First-principles data

r2SCAN meta-GGA run on La2Rh3PdAs4 [P-4m2] finished: avg. Bader vol. (La) = 20.9 Å3, avg. Bader vol. (Rh) = 18.4 Å3, avg. Bader vol. (Pd) = 18.4 Å3, avg. Bader vol. (As) = 18.3 Å3
r2SCAN+rVV10 run on Rb2K2CdAs2 [R-3m] finished: volume per atom = 40.0 Å3/atom
r2SCAN+U+rVV10 run on Rb3Co2Cl8 [R-3m] finished: average Bader charge of Rb = 0.88 e, average Bader charge of Co = 1.31 e, average Bader charge of Cl = -0.66 e
r2SCAN meta-GGA run on Ni5Si2 [Cccm] finished: density of states at the Fermi energy = 0.49 per eV per atom
r2SCAN+rVV10 run on Y5NiSb2 [Pnma] finished: DOS at EF with SOC = 0.54 per eV per atom
r2SCAN meta-GGA run on Ag3ZnF8 [Cm] finished: m*h,b = 4.8 m_0, mh at 13° to [100] = 8.8 m_0, hole eff. mass (13° from ab-plane normal) = 16 m_0
r2SCAN meta-GGA run on TaNbPt [Fmm2] finished: partial DOS of Ta 5d states at EF per eV and Ta atom = 0.82, partial DOS of Nb 4d states at EF per eV and Nb atom = 0.82, partial DOS of Pt 5d states at EF per eV and Pt atom = 0.30
r2SCAN meta-GGA run on Na2PuO3 [C2/c] finished: m*h,b = 1.8 m_0, hole effective mass along the a axis = 3.2 m_0
r2SCAN meta-GGA run on Sr3LaRh8 [R3m] finished: real permittivity ε′ at 633 nm = -15, absorptive part ε2 of the complex permittivity for 633 nm light = 19
r2SCAN meta-GGA run on Y2Ga3Sn3 [Pmmm], tin-119 Mössbauer spectra finished: ⟨δ⟩ relative to CaSnO3 or SnO2 = 2.21 mm/s
r2SCAN shifted to the HSE06 gap + SOC run on Tl3InAt4 [I4/mmm] finished: refractive index at 589 nm (E ⊥ c) = 3.78, refractive index n in the crystallographic c direction at λ = 589 nm = 3.80
r2SCAN+rVV10 run on NaGaPaCl6 [P-31c] finished: E_hull = 63 meV per atom, cohesion energy = 4.01 eV atom⁻¹, calculated density = 3.38 g/cm^3, DFT+SOC formation energy = -1.908 eV atom⁻¹
r2SCAN+rVV10 run on SnGeO3 [R-3] finished: E_hull = 22 meV per atom, cohesion energy = 4.94 eV atom⁻¹, calculated density = 5.44 g/cm^3, DFT+SOC formation energy = -1.715 eV atom⁻¹
r2SCAN meta-GGA run on Sc3Al [Pm-3m] finished: average Bader charge of Sc = 0.93 e, average Bader charge of Al = -2.37 e
r2SCAN meta-GGA run on LaNi2Ir [R3m] finished: average Bader charge of La = 1.54 e, average Bader charge of Ni = -0.23 e, average Bader charge of Ir = -1.07 e
r2SCAN+U run on ZnV4(PO4)6 [P-1] finished: bulk elastic modulus = 106 GPa
r2SCAN meta-GGA run on Hf2Zr3NbN6 [C2/m] finished: average Bader charge of Hf = 2.16 e, average Bader charge of Zr = 1.97 e, average Bader charge of Nb = 1.52 e, average Bader charge of N = -1.96 e
r2SCAN+rVV10 run on Eu2I3Br [P3m1] finished: effective mass of conduction electrons within the a–b plane = 0.49 m_0, electron effective mass along the c axis = 11 m_0
HSE06 hybrid DFT run on C12H9ClN2O4 [P-1] finished: computed Eg^dir = 3.52 eV, computed electronic band gap Eg with SOC included = 3.45 eV
r2SCAN meta-GGA run on Fe13Ge2 [P-1] finished: formation enthalpy = -0.04 eV atom⁻¹
r2SCAN meta-GGA run on SrPdRhO6 [P312] finished: dE_g/dP = 0.9 meV/GPa, computed dE_g/d ln V = -0.09 eV, computed hydrostatic deformation potential of the lowest direct gap (dE/d ln V) = -0.09 eV, logarithmic volume derivative of the magnetic moment = 0.18, inverse volume compressibility = 94.2 GPa
r2SCAN meta-GGA run on Sr2Au4Zn2Ga [I4/mmm] finished: interband imaginary permittivity ε″ at 3 eV = 9.0, interband imaginary permittivity ε″ at 5 eV = 4.1
r2SCAN+rVV10 run on Rb6CaBr8 [R-3] finished: E_hull = 26 meV per atom, cohesion energy = 3.31 eV atom⁻¹, calculated density = 3.54 g/cm^3
r2SCAN meta-GGA run on VMnAlC [P-3m1] finished: partial DOS of V 3d states at EF per eV and V atom = 1.02, partial DOS of Mn 3d states at EF per eV and Mn atom = 0.54, partial DOS of Al 3p states at EF per eV and Al atom = 0.12, partial DOS of C 2p states at EF per eV and C atom = 0.042